Relaxed structures from a DFT study of AlH(CH3)2 adsorbed on Al/Ni-terminated NiAl(110) precovered with 3.0 Me-amd per nm²

They can include metastable forms and reference structures, such as a clean host or a free molecule. Learned potentials proposed many of the starting structures, and made any amorphous part.

A slab (Al57C22H52N10Ni56), relaxed in rev-vdW-DF2 with the first 56 atoms held:
197
Lattice="14.112 0 0 -4.704 11.6418 0 0 0 27.5" pbc="T T F"
Ni 0 0 6
Ni 7.056 0 6
Al 4.704 0.832 6
Al 11.76 0.832 6
Ni 2.352 1.663 6
Ni 9.408 1.663 6
Al 0 2.495 6
Al 7.056 2.495 6
Ni 4.704 3.326 6
Ni 11.76 3.326 6
Al 2.352 4.158 6
Al 9.408 4.158 6
Ni 0 4.989 6
Ni 7.056 4.989 6
Al -2.352 5.821 6
Al 4.704 5.821 6
Ni 2.352 6.652 6
Ni 9.408 6.652 6
Al 0 7.484 6
Al 7.056 7.484 6
Ni -2.352 8.316 6
Ni 4.704 8.316 6
Al 2.352 9.147 6
Al 9.408 9.147 6
Ni 0 9.979 6
Ni 7.056 9.979 6
Al -2.352 10.81 6
Al 4.704 10.81 6
Ni 3.528 0 8.037
Ni 10.584 0 8.037
Al 1.176 0.832 8.037
Al 8.232 0.832 8.037
Ni 5.88 1.663 8.037
Ni 12.936 1.663 8.037
Al 3.528 2.495 8.037
Al 10.584 2.495 8.037
Ni 1.176 3.326 8.037
Ni 8.232 3.326 8.037
Al -1.176 4.158 8.037
Al 5.88 4.158 8.037
Ni 3.528 4.989 8.037
Ni 10.584 4.989 8.037
Al 1.176 5.821 8.037
Al 8.232 5.821 8.037
Ni -1.176 6.652 8.037
Ni 5.88 6.652 8.037
Al 3.528 7.484 8.037
Al 10.584 7.484 8.037
Ni 1.176 8.316 8.037
Ni 8.232 8.316 8.037
Al -1.176 9.147 8.037
Al 5.88 9.147 8.037
Ni -3.528 9.979 8.037
Ni 3.528 9.979 8.037
Al 1.176 10.81 8.037
Al 8.232 10.81 8.037
Ni 7.093 0.03 9.992
Al 4.682 0.814 10.044
Al 11.771 0.818 10.006
Al -0.024 2.456 9.993
Ni 11.78 3.347 10.039
Al 9.378 4.132 10.049
Al 2.358 4.162 10.041
Ni 9.402 6.658 9.979
Al 9.421 9.145 10.048
Al 2.379 9.157 10.026
Ni 7.085 9.947 10.002
Ni -0.006 9.992 10.027
Al 4.738 10.809 9.996
Ni 2.314 1.607 10.078
Ni 9.378 1.64 10.112
Al 7.106 2.519 10.111
Ni 4.756 3.35 10.074
Ni -0.02 4.958 10.143
Al -2.312 5.833 10.085
Ni 2.36 6.669 10.127
Al -0.037 7.444 10.059
Al 7.031 7.455 10.105
Ni -2.378 8.322 10.07
Ni 4.715 8.289 10.081
Al -2.339 10.809 10.144
Ni -4.653 11.608 10.107
Ni 7.02 4.971 10.164
Al 4.711 5.829 10.155
Ni 10.593 0 11.91
Ni 5.907 1.621 11.894
Ni 12.972 1.613 11.926
Ni 1.085 3.213 11.862
Ni 10.582 4.948 11.886
Ni 1.139 8.349 11.873
Ni 3.63 10.049 11.899
Al 10.651 2.447 12.05
Al 3.527 2.471 11.987
Ni 3.453 4.961 12.017
Ni 8.282 8.35 12.008
Al -1.174 9.138 12.042
Al 1.311 10.8 12.018
Al 8.284 5.89 12.055
Al 10.574 7.386 12.085
Al 5.93 9.177 12.092
Ni -3.563 9.862 12.137
Al 8.182 10.824 12.111
Ni 8.327 3.356 12.193
Al 1.176 5.809 12.17
Ni -1.13 6.612 12.219
Al 3.529 7.583 12.248
Ni -1.034 11.611 12.187
Al 5.857 4.081 12.329
Ni 5.909 6.597 12.25
Al 1.217 0.773 12.418
Al -1.221 4.068 12.413
Al 8.264 0.835 12.475
H -3.28 9.928 13.669
H 1.369 3.476 13.873
N 2.226 5.39 13.896
H 5.151 2.083 14.229
N 8.564 3.394 14.182
N 5.572 4.115 14.249
N 5.843 6.406 14.242
N -0.998 6.54 14.213
N 2.978 7.551 14.153
Al 9.255 9.099 14.187
N -0.996 11.551 14.186
N 1.606 0.875 14.339
N -1.562 4.305 14.338
H 0.253 8.198 14.302
H 3.046 9.608 14.263
H 0.713 10.337 14.261
N 8.607 1.091 14.385
H 9.825 5.059 14.392
H -0.321 1.585 14.542
H 11.858 2.338 14.512
H 8.1 5.442 14.483
H 5.928 8.489 14.469
H 4.672 10.815 14.543
C 1.817 4.178 14.601
C 2.565 6.427 14.706
C 8.855 4.691 14.774
H -1.416 8.53 14.822
C 2.726 0.422 14.921
C 8.62 2.314 14.948
C 5.728 5.267 14.918
C -1.347 5.489 14.944
C -0.601 7.781 14.859
C 0.158 11.029 14.912
H 7.81 11.294 14.903
C 5.351 2.875 14.971
C 6.161 7.579 15.036
C 3.003 8.759 14.96
C 11.996 3.227 15.148
H 2.671 3.656 15.064
H 10.699 7.048 15.087
H 5.575 0.176 15.217
C 0.536 1.369 15.192
C 4.352 11.621 15.215
H 7.237 7.621 15.28
C 8.126 10.33 15.329
H 1.048 4.387 15.361
C 10.045 7.821 15.516
H 6.232 2.554 15.553
H 11.012 3.496 15.557
H 3.883 8.813 15.621
H 2.094 8.868 15.574
H 7.205 9.802 15.62
H 0.801 2.301 15.719
H 4.483 2.923 15.653
H 9.932 0.245 15.829
H -0.128 10.449 15.807
H 0.219 0.634 15.943
H 8.906 4.692 15.873
H -0.293 7.665 15.911
H 3.56 11.232 15.884
H 12.647 2.94 15.992
H 5.6 7.627 15.985
H 9.264 7.308 16.104
C 2.424 6.298 16.201
H 10.645 8.409 16.236
H 8.68 10.527 16.265
C 2.848 0.497 16.429
C 5.854 5.256 16.428
C -1.539 5.559 16.445
C 8.681 2.388 16.465
H 2.828 5.337 16.546
H 1.365 6.327 16.505
H 3.889 0.615 16.75
H 11.577 5.173 16.705
H 6.809 5.713 16.73
H 2.949 7.105 16.723
H 2.272 1.338 16.833
H 9.715 2.364 16.843
H 5.819 4.241 16.834
H -1.481 6.575 16.841
H 8.162 1.523 16.898
H 8.203 3.293 16.854
H 5.06 5.842 16.913
H -2.251 11.219 16.894
H -0.804 4.924 16.968

A slab (Al57C22H52N10Ni56), relaxed in rev-vdW-DF2 with the first 56 atoms held:
197
Lattice="14.112 0 0 -4.704 11.6418 0 0 0 27.5" pbc="T T F"
Ni 0 0 6
Ni 7.056 0 6
Al 4.704 0.832 6
Al 11.76 0.832 6
Ni 2.352 1.663 6
Ni 9.408 1.663 6
Al 0 2.495 6
Al 7.056 2.495 6
Ni 4.704 3.326 6
Ni 11.76 3.326 6
Al 2.352 4.158 6
Al 9.408 4.158 6
Ni 0 4.989 6
Ni 7.056 4.989 6
Al -2.352 5.821 6
Al 4.704 5.821 6
Ni 2.352 6.652 6
Ni 9.408 6.652 6
Al 0 7.484 6
Al 7.056 7.484 6
Ni -2.352 8.316 6
Ni 4.704 8.316 6
Al 2.352 9.147 6
Al 9.408 9.147 6
Ni 0 9.979 6
Ni 7.056 9.979 6
Al -2.352 10.81 6
Al 4.704 10.81 6
Ni 3.528 0 8.037
Ni 10.584 0 8.037
Al 1.176 0.832 8.037
Al 8.232 0.832 8.037
Ni 5.88 1.663 8.037
Ni 12.936 1.663 8.037
Al 3.528 2.495 8.037
Al 10.584 2.495 8.037
Ni 1.176 3.326 8.037
Ni 8.232 3.326 8.037
Al -1.176 4.158 8.037
Al 5.88 4.158 8.037
Ni 3.528 4.989 8.037
Ni 10.584 4.989 8.037
Al 1.176 5.821 8.037
Al 8.232 5.821 8.037
Ni -1.176 6.652 8.037
Ni 5.88 6.652 8.037
Al 3.528 7.484 8.037
Al 10.584 7.484 8.037
Ni 1.176 8.316 8.037
Ni 8.232 8.316 8.037
Al -1.176 9.147 8.037
Al 5.88 9.147 8.037
Ni -3.528 9.979 8.037
Ni 3.528 9.979 8.037
Al 1.176 10.81 8.037
Al 8.232 10.81 8.037
Al 4.707 0.838 10.009
Al 11.8 0.856 10.047
Ni 2.319 1.63 10.033
Ni 4.748 3.355 10.044
Al 2.353 4.137 9.982
Al -2.353 5.821 9.999
Ni 2.352 6.617 10.016
Ni 9.386 6.647 9.988
Al 0.015 7.49 10.037
Ni 4.715 8.29 10.018
Al 2.349 9.133 9.996
Al 9.432 9.154 10.047
Ni 7.081 9.969 9.969
Al 4.69 10.796 10.028
Ni 9.368 1.629 10.098
Al -0.02 2.474 10.099
Al 7.09 2.502 10.108
Ni 11.81 3.353 10.07
Al 9.371 4.128 10.082
Ni 0.003 4.99 10.13
Al 4.751 5.837 10.11
Al 7.042 7.454 10.083
Ni -2.336 8.351 10.084
Al -2.37 10.782 10.086
Ni 2.335 11.625 10.126
Ni 0.035 0.002 10.181
Ni 7.029 4.95 10.209
Ni 0.014 9.986 10.161
Ni 3.558 0.019 11.89
Ni 10.577 0.02 11.872
Ni 5.846 1.644 11.92
Ni 1.228 3.377 11.889
Ni 3.437 4.948 11.872
Ni 10.651 4.979 11.909
Ni -1.186 6.659 11.874
Ni 1.236 8.298 11.906
Ni 3.483 9.887 11.908
Al 10.593 2.532 12.014
Ni 8.268 8.354 11.966
Al 5.889 9.212 12.026
Ni 12.937 1.664 12.143
Al 3.525 2.483 12.051
Al 8.315 5.851 12.095
Al 10.584 7.403 12.058
Al 3.532 7.455 12.079
Al 8.152 10.79 12.088
Ni 5.943 6.703 12.206
Ni -3.543 9.899 12.159
Al 8.227 0.742 12.311
Al 1.215 0.835 12.317
Ni 8.21 3.26 12.257
Al -1.138 9.128 12.344
Al 5.796 4.163 12.385
Al 1.187 5.845 12.393
Al 1.163 10.791 12.43
Al -1.12 4.224 12.465
H -3.293 9.895 13.702
N 12.987 1.574 14.107
N 8.58 0.711 14.224
N 1.128 1.123 14.232
N 8.365 3.014 14.249
N 5.767 6.749 14.19
Al 9.219 9.012 14.158
H 3.855 10.272 14.233
N 5.375 4.471 14.283
H -1.85 7.246 14.286
H 6.279 8.786 14.334
N -0.715 8.994 14.271
H 3.089 0.466 14.376
H 11.178 0.584 14.377
H 4.681 2.527 14.387
N -0.954 4.663 14.412
N 1.158 5.627 14.356
H 3.136 6.28 14.394
N 0.724 10.805 14.366
H 6.126 1.111 14.472
H 11.048 2.338 14.467
H 11.091 4.481 14.466
H 8.012 5.069 14.481
C 11.691 1.487 14.748
C -0.024 1.447 14.838
C 8.586 1.871 14.899
C 5.507 5.659 14.898
H 10.108 6.551 14.853
C 5.819 7.995 14.944
C 4.121 11.095 14.918
C 2.288 0.813 15.049
C 0.126 5.143 15.044
C -1.404 7.948 15.008
C -0.001 9.862 14.979
C 4.907 3.352 15.074
C 8.332 4.212 15.081
C 2.319 6.082 15.103
C 5.756 0.34 15.157
C 11.921 4.597 15.183
H 4.806 8.338 15.23
H 5.183 10.957 15.194
C 9.532 7.378 15.28
H 7.875 11.03 15.414
H 9.317 4.466 15.502
H 8.514 6.995 15.474
H 2.67 1.686 15.607
H 3.974 3.581 15.62
H -0.717 7.373 15.643
H -2.209 8.355 15.638
C 8.478 10.147 15.632
H 4.871 0.736 15.679
H 11.732 5.524 15.746
H 2.119 7.022 15.655
H 2.078 0 15.769
H 11.735 1.434 15.848
H 5.66 2.987 15.797
H 2.68 5.327 15.82
H 3.514 10.975 15.831
H 6.534 0.156 15.914
H 11.884 3.753 15.89
H 7.625 4.113 15.924
H 6.432 7.922 15.855
H 9.349 10.458 16.236
C -0.007 1.698 16.328
H 9.962 7.656 16.26
H 7.884 9.478 16.276
C 8.84 1.884 16.391
C 5.387 5.766 16.406
C -0.03 9.777 16.489
H 0.92 2.222 16.598
H -0.849 2.318 16.649
C 0.203 5.148 16.557
H 9.291 0.948 16.733
H 9.507 2.71 16.673
H 4.649 6.527 16.699
H 6.354 6.081 16.831
H 0.236 8.76 16.812
H -0.034 0.761 16.903
H 7.897 2.03 16.946
H 1.028 4.495 16.881
H 5.112 4.82 16.878
H -1.044 9.975 16.875
H -0.715 4.791 17.03
H 0.43 6.15 16.95
H 0.664 10.476 16.962

A slab (Al57C22H52N10Ni56), relaxed in rev-vdW-DF2 with the first 56 atoms held:
197
Lattice="14.112 0 0 -4.704 11.6418 0 0 0 27.5" pbc="T T F"
Ni 0 0 6
Ni 7.056 0 6
Al 4.704 0.832 6
Al 11.76 0.832 6
Ni 2.352 1.663 6
Ni 9.408 1.663 6
Al 0 2.495 6
Al 7.056 2.495 6
Ni 4.704 3.326 6
Ni 11.76 3.326 6
Al 2.352 4.158 6
Al 9.408 4.158 6
Ni 0 4.989 6
Ni 7.056 4.989 6
Al -2.352 5.821 6
Al 4.704 5.821 6
Ni 2.352 6.652 6
Ni 9.408 6.652 6
Al 0 7.484 6
Al 7.056 7.484 6
Ni -2.352 8.316 6
Ni 4.704 8.316 6
Al 2.352 9.147 6
Al 9.408 9.147 6
Ni 0 9.979 6
Ni 7.056 9.979 6
Al -2.352 10.81 6
Al 4.704 10.81 6
Ni 3.528 0 8.037
Ni 10.584 0 8.037
Al 1.176 0.832 8.037
Al 8.232 0.832 8.037
Ni 5.88 1.663 8.037
Ni 12.936 1.663 8.037
Al 3.528 2.495 8.037
Al 10.584 2.495 8.037
Ni 1.176 3.326 8.037
Ni 8.232 3.326 8.037
Al -1.176 4.158 8.037
Al 5.88 4.158 8.037
Ni 3.528 4.989 8.037
Ni 10.584 4.989 8.037
Al 1.176 5.821 8.037
Al 8.232 5.821 8.037
Ni -1.176 6.652 8.037
Ni 5.88 6.652 8.037
Al 3.528 7.484 8.037
Al 10.584 7.484 8.037
Ni 1.176 8.316 8.037
Ni 8.232 8.316 8.037
Al -1.176 9.147 8.037
Al 5.88 9.147 8.037
Ni -3.528 9.979 8.037
Ni 3.528 9.979 8.037
Al 1.176 10.81 8.037
Al 8.232 10.81 8.037
Ni 14.091 0.01 10.023
Al 4.699 0.806 10.018
Al 11.761 0.829 10.015
Ni 2.355 1.677 10.019
Ni 9.436 1.688 10.033
Al 7.066 2.492 10.003
Al 2.368 4.159 10.037
Al 4.692 5.812 10.041
Ni 2.333 6.624 10.03
Al 0 7.479 10.029
Ni -2.338 8.333 10.002
Ni 4.715 8.325 10.025
Al 2.349 9.134 10.002
Al 9.41 9.161 10.002
Al -2.376 10.806 10.019
Al 4.701 10.805 10.004
Ni 2.334 11.603 9.994
Al 0.02 2.518 10.107
Ni 4.729 3.325 10.121
Al 9.447 4.176 10.113
Al 11.755 5.798 10.092
Ni 9.403 6.628 10.081
Al 7.051 7.479 10.06
Ni -0.014 9.968 10.138
Ni 7.059 9.978 10.132
Ni 11.774 3.33 10.196
Ni 0.027 4.993 10.218
Ni 7.058 4.993 10.157
Ni 5.923 1.585 11.862
Ni 12.874 1.574 11.929
Ni 8.191 3.278 11.89
Ni -1.166 6.746 11.922
Ni 5.811 6.667 11.925
Ni 1.193 8.332 11.887
Ni 8.272 8.36 11.893
Ni -3.588 10.021 11.918
Ni 3.516 9.957 11.875
Ni -1.219 11.607 11.875
Ni 5.861 11.63 11.873
Al 8.226 0.774 12.036
Ni 1.366 3.379 12.031
Ni 3.503 4.996 11.988
Al 10.599 7.565 12.044
Al 1.154 0.859 12.134
Al 3.6 2.395 12.139
Al 3.505 7.481 12.093
Ni 10.621 5.007 12.165
Al 10.545 2.448 12.316
Al -1.081 4.127 12.321
Al 5.89 4.149 12.326
Al 8.196 5.869 12.32
Al 1.171 5.879 12.419
Al 5.854 9.149 12.394
Al -1.181 9.184 12.417
Al 1.188 10.786 12.385
Al 8.178 10.788 12.514
H 3.944 2.445 13.807
N 10.619 4.917 14.137
H 6.152 1.889 14.175
H 12.836 2.064 14.166
N 10.164 2.654 14.222
N 6.523 3.941 14.204
N -0.617 4.045 14.248
N 7.669 5.949 14.247
Al 2.644 3.507 14.322
N 0.588 6.014 14.319
H 8.371 7.919 14.337
N -1.121 9.72 14.339
N 1.019 10.632 14.348
H 9.998 0.582 14.36
H -2.024 6.379 14.419
H 1.366 7.949 14.369
H 3.926 8.585 14.421
H -3.157 9.256 14.408
N 5.856 9.391 14.366
N 7.848 10.6 14.48
H 3.063 11.028 14.46
H 10.443 6.977 14.574
H -4.46 11.622 14.685
C 10.3 3.841 14.844
H 3.939 5.806 14.825
C 11.089 6.116 14.807
C 6.285 2.692 14.92
C -0.929 2.792 14.925
C 7.048 4.964 14.895
C 9.982 1.457 15.031
C -0.055 5.031 14.959
C 7.992 7.142 15.022
C -0.094 10.271 14.997
C 0.946 7.21 15.073
C 4.776 8.743 15.102
C -2.334 9.474 15.108
C 6.804 10.014 15.078
C 2.202 10.945 15.142
C 8.867 11.204 15.33
H 1.863 1.185 15.429
H -0.041 2.371 15.404
C 3.511 4.965 15.388
H 7.154 2.424 15.543
H 7.105 7.538 15.53
H 0.062 7.67 15.544
H 5.068 7.748 15.49
H 9.024 1.439 15.58
H 5.379 2.709 15.55
H 6.815 0.254 15.693
H 12.384 2.892 15.672
H -2.631 10.35 15.702
H 10.8 1.327 15.766
C 2.213 2.167 15.78
H 8.761 6.945 15.789
H -2.223 8.612 15.796
H 11.161 6.025 15.903
H 1.7 7.008 15.853
H 4.41 9.348 15.943
H 2.43 10.145 15.864
H 13.178 0.384 15.952
H 4.316 4.482 15.964
H 9.345 10.466 15.995
H 2.807 5.366 16.135
H 3.209 2.012 16.238
C 10.066 3.885 16.34
C 6.873 5.06 16.393
C -0.14 5.061 16.466
C -0.226 10.498 16.485
H 1.552 2.51 16.594
H 9.175 3.292 16.588
H 6.083 5.8 16.604
C 6.668 10.049 16.587
H 9.907 4.901 16.711
H -0.987 11.273 16.668
H 6.555 4.112 16.836
H -0.609 6.003 16.791
H 10.903 3.446 16.907
H -0.724 4.228 16.866
H 0.864 5.029 16.917
H 7.784 5.402 16.899
H 5.845 10.723 16.878
H 0.706 10.832 16.946
H 6.421 9.055 16.987
H -0.562 9.586 17.002
H 7.575 10.397 17.086

A slab (Al57C22H52N10Ni56), relaxed in rev-vdW-DF2 with the first 56 atoms held:
197
Lattice="14.112 0 0 -4.704 11.6418 0 0 0 27.5" pbc="T T F"
Ni 0 0 6
Ni 7.056 0 6
Al 4.704 0.832 6
Al 11.76 0.832 6
Ni 2.352 1.663 6
Ni 9.408 1.663 6
Al 0 2.495 6
Al 7.056 2.495 6
Ni 4.704 3.326 6
Ni 11.76 3.326 6
Al 2.352 4.158 6
Al 9.408 4.158 6
Ni 0 4.989 6
Ni 7.056 4.989 6
Al -2.352 5.821 6
Al 4.704 5.821 6
Ni 2.352 6.652 6
Ni 9.408 6.652 6
Al 0 7.484 6
Al 7.056 7.484 6
Ni -2.352 8.316 6
Ni 4.704 8.316 6
Al 2.352 9.147 6
Al 9.408 9.147 6
Ni 0 9.979 6
Ni 7.056 9.979 6
Al -2.352 10.81 6
Al 4.704 10.81 6
Ni 3.528 0 8.037
Ni 10.584 0 8.037
Al 1.176 0.832 8.037
Al 8.232 0.832 8.037
Ni 5.88 1.663 8.037
Ni 12.936 1.663 8.037
Al 3.528 2.495 8.037
Al 10.584 2.495 8.037
Ni 1.176 3.326 8.037
Ni 8.232 3.326 8.037
Al -1.176 4.158 8.037
Al 5.88 4.158 8.037
Ni 3.528 4.989 8.037
Ni 10.584 4.989 8.037
Al 1.176 5.821 8.037
Al 8.232 5.821 8.037
Ni -1.176 6.652 8.037
Ni 5.88 6.652 8.037
Al 3.528 7.484 8.037
Al 10.584 7.484 8.037
Ni 1.176 8.316 8.037
Ni 8.232 8.316 8.037
Al -1.176 9.147 8.037
Al 5.88 9.147 8.037
Ni -3.528 9.979 8.037
Ni 3.528 9.979 8.037
Al 1.176 10.81 8.037
Al 8.232 10.81 8.037
Al 4.713 0.842 10.02
Al 11.765 0.814 10.008
Ni 9.399 1.626 10.034
Ni 2.378 1.689 10.01
Al -0.003 2.486 10.036
Al 7.057 2.484 10.041
Al 9.404 4.137 9.998
Al 2.361 4.173 10.034
Ni 7.046 4.948 10.017
Al 4.706 5.82 10.026
Ni 2.369 6.688 10.01
Al 7.045 7.449 10.016
Al 2.365 9.154 10.008
Ni 7.047 9.934 10.035
Ni 0.024 10.004 10.009
Al 4.713 10.795 10.044
Ni -4.69 11.61 10.035
Ni 4.701 3.341 10.144
Ni 11.777 3.325 10.079
Ni -0.025 4.992 10.108
Al -2.326 5.825 10.144
Ni 9.431 6.65 10.081
Al -0.014 7.474 10.088
Ni 4.713 8.296 10.146
Al 9.446 9.146 10.118
Al -2.369 10.787 10.082
Ni 2.356 11.636 10.126
Ni -2.366 8.284 10.182
Ni 3.569 0.089 11.906
Ni 12.924 1.593 11.923
Ni 5.873 1.665 11.903
Ni 8.25 3.288 11.919
Ni 1.179 3.359 11.904
Ni 10.478 4.901 11.923
Ni 3.566 5.041 11.92
Ni 5.864 6.594 11.929
Ni 8.126 8.256 11.899
Ni 1.267 8.393 11.915
Ni 3.519 9.955 11.898
Ni 5.908 11.611 11.916
Al 1.194 0.891 12.045
Al 10.569 2.44 12.108
Al 8.171 5.774 12.107
Al 1.26 5.856 12.087
Al -1.091 9.228 12.051
Al 8.222 10.778 12.088
Ni -1.095 6.652 12.185
Ni -3.478 9.982 12.21
Al -1.196 4.106 12.318
Al 10.55 7.438 12.312
Al 8.244 0.803 12.391
Al 3.519 2.543 12.425
Al 5.896 4.128 12.422
Al 5.853 9.125 12.434
Al 1.188 10.844 12.436
Al 3.546 7.493 12.499
N -0.832 6.484 14.165
N 10.292 7.587 14.233
N -3.56 9.887 14.198
N 8.17 0.44 14.345
H 12.744 2.129 14.345
N -1.194 4.205 14.257
H 0.309 8.236 14.298
H 1.861 0.196 14.388
H 10.253 0.611 14.373
H 1.517 2.682 14.368
N 3.578 3.012 14.371
N 5.803 3.667 14.364
H 7.894 3.656 14.427
H 10.29 5.498 14.355
N 5.759 8.905 14.4
H 7.758 9.507 14.414
H -0.73 10.756 14.447
N 1.287 11.272 14.37
N 3.786 7.659 14.463
H 2.13 6.396 14.629
C -0.505 7.729 14.848
C -0.987 5.374 14.883
H -1.372 8.412 14.851
C 10.319 8.765 14.876
C 7.082 0.051 15.019
C 12.744 2.986 15.041
C 4.671 3.404 15.03
C 10.05 6.367 14.993
C -3.44 11.12 14.97
C 9.413 0.646 15.088
C 2.308 2.943 15.091
C 7.043 3.782 15.12
C 4.783 8.297 15.085
C 6.948 9.323 15.138
C 0.06 11.086 15.138
H -4.425 11.589 15.165
H 8.987 6.265 15.284
C 2.811 6.956 15.288
H 2.022 3.916 15.53
H 4.411 0.388 15.592
H 9.445 1.63 15.593
H 11.781 2.972 15.585
H 7.153 4.782 15.59
H 6.801 10.257 15.714
H -0.55 2.824 15.765
H 7.305 8.536 15.823
H 4.884 11.495 15.833
H 2.315 2.178 15.889
H 7.131 2.988 15.89
H 10.668 6.296 15.901
H -0.161 7.595 15.885
H 2.193 7.641 15.896
H 0.165 10.326 15.934
H -2.92 10.978 15.933
H 3.29 6.224 15.965
C -0.928 5.383 16.398
C 10.1 8.81 16.374
C 7.067 0.069 16.53
C 4.65 3.563 16.535
C 4.805 8.31 16.599
H 9.546 7.935 16.727
H 9.541 9.707 16.668
H -1.563 4.591 16.811
H 0.102 5.202 16.752
H -1.267 6.334 16.821
H 6.144 0.535 16.902
H 3.64 3.756 16.911
H 5.299 4.39 16.853
H -3.046 8.832 16.91
H 2.377 10.681 16.928
H 7.916 0.61 16.952
H 5.013 2.646 17.03
H 5.17 7.348 16.996
H 3.794 8.459 16.999
H 5.451 9.1 16.995
H 9.728 3.987 17.055
H 7.595 6.579 17.309
Al 8.422 4.194 17.957
C 7.683 5.995 18.238
H 6.694 5.973 18.722
H 6.679 2.521 18.903
H 8.35 6.571 18.905
H 8.296 1.782 18.961
C 7.747 2.728 19.079
H 7.828 3.026 20.139

A slab (Al57C22H52N10Ni56), relaxed in rev-vdW-DF2 with the first 56 atoms held:
197
Lattice="14.112 0 0 -4.704 11.6418 0 0 0 27.5" pbc="T T F"
Ni 0 0 6
Ni 7.056 0 6
Al 4.704 0.832 6
Al 11.76 0.832 6
Ni 2.352 1.663 6
Ni 9.408 1.663 6
Al 0 2.495 6
Al 7.056 2.495 6
Ni 4.704 3.326 6
Ni 11.76 3.326 6
Al 2.352 4.158 6
Al 9.408 4.158 6
Ni 0 4.989 6
Ni 7.056 4.989 6
Al -2.352 5.821 6
Al 4.704 5.821 6
Ni 2.352 6.652 6
Ni 9.408 6.652 6
Al 0 7.484 6
Al 7.056 7.484 6
Ni -2.352 8.316 6
Ni 4.704 8.316 6
Al 2.352 9.147 6
Al 9.408 9.147 6
Ni 0 9.979 6
Ni 7.056 9.979 6
Al -2.352 10.81 6
Al 4.704 10.81 6
Ni 3.528 0 8.037
Ni 10.584 0 8.037
Al 1.176 0.832 8.037
Al 8.232 0.832 8.037
Ni 5.88 1.663 8.037
Ni 12.936 1.663 8.037
Al 3.528 2.495 8.037
Al 10.584 2.495 8.037
Ni 1.176 3.326 8.037
Ni 8.232 3.326 8.037
Al -1.176 4.158 8.037
Al 5.88 4.158 8.037
Ni 3.528 4.989 8.037
Ni 10.584 4.989 8.037
Al 1.176 5.821 8.037
Al 8.232 5.821 8.037
Ni -1.176 6.652 8.037
Ni 5.88 6.652 8.037
Al 3.528 7.484 8.037
Al 10.584 7.484 8.037
Ni 1.176 8.316 8.037
Ni 8.232 8.316 8.037
Al -1.176 9.147 8.037
Al 5.88 9.147 8.037
Ni -3.528 9.979 8.037
Ni 3.528 9.979 8.037
Al 1.176 10.81 8.037
Al 8.232 10.81 8.037
Ni 7.075 0.002 9.985
Al 4.716 0.826 9.99
Al 11.776 0.841 10.013
Ni 2.381 1.653 10.03
Al 0.007 2.491 10.002
Al 7.061 2.497 10.032
Ni 11.732 3.307 10.027
Al 2.337 4.137 10.023
Al 9.394 4.166 9.973
Ni 7.043 4.987 10.03
Ni 9.417 6.675 10.044
Ni 7.028 9.96 10.017
Al 4.702 10.812 10.002
Ni 9.41 1.672 10.111
Ni 4.7 3.319 10.126
Ni 0.02 5.028 10.092
Al -2.346 5.834 10.054
Al 4.713 5.83 10.068
Al 7.071 7.492 10.058
Al 2.34 9.119 10.082
Al 9.398 9.15 10.052
Ni -0.013 9.946 10.091
Al -2.361 10.788 10.088
Ni -4.678 11.614 10.063
Ni 2.344 6.65 10.157
Al 0.002 7.486 10.181
Ni -2.364 8.328 10.202
Ni 4.722 8.318 10.175
Ni 10.547 0.033 11.855
Ni 3.609 0.069 11.902
Ni 5.893 1.644 11.871
Ni 12.973 1.667 11.915
Ni 1.183 3.276 11.923
Ni 8.271 3.358 11.87
Ni 3.488 4.924 11.893
Ni 10.51 4.872 11.876
Ni 3.563 10.07 11.899
Al -1.182 4.101 12.038
Ni 5.965 6.627 11.954
Ni 8.229 8.364 12.031
Al 1.223 10.858 12.044
Al 1.206 0.828 12.113
Al 8.25 5.835 12.126
Ni -1.297 6.607 12.069
Ni -3.628 9.947 12.091
Al 8.131 10.875 12.052
Al 10.537 7.428 12.241
Ni 1.321 8.28 12.17
Al 1.145 5.751 12.343
Al 3.634 7.453 12.299
Al -1.133 9.2 12.264
Al 5.904 9.214 12.346
Al 8.237 0.893 12.432
Al 10.602 2.453 12.42
Al 5.901 4.113 12.365
Al 3.55 2.491 12.477
H -3.418 10.051 13.612
H 10.955 5.068 13.981
N -2.308 6.996 13.957
N 1.445 8.151 14.141
H 3.611 5.295 14.173
N 4.324 7.261 14.163
N -1.355 9.09 14.225
Al 9.054 9.496 14.216
N 5.902 3.754 14.331
H 7.908 4.344 14.34
N 0.942 5.906 14.276
N 5.452 9.267 14.267
H 2.852 9.682 14.348
N 8.356 1.276 14.392
N 10.489 2.216 14.382
N 3.866 2.609 14.441
H 0.845 3.834 14.422
H -0.837 11.103 14.358
H 6.127 11.237 14.367
H 6.346 0.722 14.489
H 12.484 2.834 14.474
H 2.13 1.461 14.662
C 11.411 5.783 14.688
H 1.196 10.183 14.652
C -1.915 8.028 14.764
C 1.902 9.356 14.806
C 3.988 6.047 14.889
C 1.128 7.094 14.876
C 4.9 8.232 14.889
H -0.109 0.402 14.968
C 9.422 1.757 15.045
C 4.91 3.197 15.041
C 7.06 4.293 15.043
C -1.228 10.309 15.018
C 0.845 4.709 15.094
H -1.82 5.298 15.133
H 9.004 6.973 15.145
C 5.774 10.45 15.052
C 7.191 0.884 15.178
C 11.689 2.508 15.162
H 7.472 7.817 15.219
C 2.885 1.947 15.297
H 6.893 5.319 15.424
H 4.87 5.639 15.393
C 8.553 7.943 15.393
H -2.202 10.649 15.399
H 10.666 5.975 15.477
C 9.136 11.081 15.477
H 3.212 6.212 15.648
H 4.884 10.827 15.581
H 12.075 1.616 15.682
H -0.073 4.656 15.707
H 2.663 11.595 15.746
H 1.707 4.61 15.779
H 6.57 10.257 15.786
H 3.344 1.167 15.927
H 6.884 1.661 15.891
H 11.525 3.304 15.909
H 7.383 3.658 15.881
H 2.066 9.236 15.889
H -0.535 10.192 15.868
H 2.349 2.642 15.964
H -4.106 10.902 16.138
H 8.269 11.189 16.148
C -2.22 7.984 16.242
C 0.962 7.19 16.381
C 4.932 8.11 16.394
H 10.807 8.089 16.396
H 8.698 8.152 16.47
C 9.469 1.776 16.558
C 4.904 3.259 16.555
H 0.274 6.416 16.739
H -1.921 7.029 16.689
H 5.534 7.233 16.685
H 0.561 8.164 16.681
H 3.922 7.956 16.802
H -1.722 8.791 16.786
H 10.358 1.234 16.916
H 9.563 2.811 16.926
H 3.944 3.672 16.9
H 1.91 7.042 16.923
H 5.371 8.987 16.874
H 8.59 1.323 17.022
H 4.988 2.255 17.001
H 5.703 3.885 16.959
